Calculations on Zn<sub>2</sub>Mg<sub>3</sub>O<sub>5</sub> [R-3m] with MACE-MPA-0 (machine-learned potential) yield an E<sub>form</sub> of -2.27 eV/atom.